| crystal | case | theory | remark | isotropic ⁶⁷Zn hyperfine coupling [MHz] | principal ⁶⁷Zn hyperfine value (smallest in size) [MHz] | principal ⁶⁷Zn hyperfine value (middle in size) [MHz] | principal ⁶⁷Zn hyperfine value (largest in size) [MHz] |
|---|---|---|---|---|---|---|---|
| a-GaZnO (Ga:Zn = 1:2) | Zn atom (neighbours O at 1.92, 1.99, 2.02 and 2.04 Å; H at 1.74 Å; nearest metal Zn at 2.82 Å; 1.74 Å from the defect) at interstitial H (charge 0; as H on metal; nearest metals Zn at 1.7 Å, Zn at 1.8 Å, Zn at 1.9 Å, Zn at 2.8 Å and Zn at 3.5 Å) | DFT-r2SCAN | a learned potential made the glass; the structure isn't a minimum in HSE06; the isotropic part lacks core polarization; this form is never the stable one in HSE06 | -31.4 | -23.2 | -27.1 | -44.0 |
| a-InZnO (In:Zn = 5:1) | Zn atom (neighbours O at 1.94, 2.03 and 2.07 Å; H at 1.72 and 1.77 Å; nearest metal Zn at 2.82 Å; 1.72 Å from the defect) at an O vacancy holding two H (charge +1; as two H on metals; the missing O was bonded to 4 In and 1 Zn; nearest metals Zn at 1.9 Å, In at 2.4 Å, In at 2.6 Å, In at 2.8 Å and In at 2.8 Å) | LAK on r2SCAN geometries | a learned potential made the glass; the structure isn't a minimum in HSE06; the isotropic part lacks core polarization; this form is never the stable one in HSE06 | -55.7 | -40.9 | -57.3 | -69.1 |
| a-InGaZnO (In:Ga:Zn = 1:3:6) | Zn atom (neighbours O at 1.94, 2.04, 2.06 and 2.16 Å; nearest metal Ga at 3.02 Å; 4.23 Å from the defect) at an O vacancy (charge +1; the missing O was bonded to 1 Ga and 2 Zn; nearest metals Ga at 1.6 Å, Zn at 1.7 Å, Zn at 2.6 Å, Ga at 3.0 Å and Zn at 3.7 Å) | HSE06 on r2SCAN geometries | not checked against measurements; a learned potential made the glass; the isotropic part lacks core polarization; this form is never the stable one in HSE06 | 3.2 | 2.8 | 3.1 | 3.6 |
| amorphous InGaZnO4 generated with a cooling rate of 3 K/ps | Zn atom (neighbours O at 1.91, 1.93, 2.00 and 2.16 Å; H at 1.67 Å; nearest metal Zn at 2.81 Å; 1.67 Å from the defect) at interstitial H (charge 0; as H on metal; nearest metals Zn at 1.7 Å, Zn at 1.7 Å, Ga at 2.8 Å, In at 3.1 Å and In at 3.2 Å) | LAK on r2SCAN geometries | a learned potential made the glass; the structure isn't a minimum in HSE06; the isotropic part lacks core polarization; this form is never the stable one in HSE06 | -59.7 | -47.5 | -50.6 | -81.0 |